Q: What does r2SCAN+rVV10 on rev-vdW-DF2 geometries give for an ordered monolayer of the thiol C11H24S (R-SH → RS* + H*, R = undecyl, H* on a surface anion) on clean AlN(10$\bar{1}$0) surface (2-molecule cell, 4.32 molecules/nm²) (remark: this kind of calculation missed its lab check; such changes were mostly too negative)?
A: The coating-induced vacuum level shift without band bending is -0.42 eV.